Computed values

r2SCAN predicts that Mg4SnSi (space group R-3m) has a square root of the per-axis mean-square displacement (MSD) of Mg at 298 K of 0.107 Å, a square root of the per-axis mean-square displacement (MSD) of Sn at 298 K of 0.093 Å and a square root of the per-axis mean-square displacement (MSD) of Si at 298 K of 0.092 Å.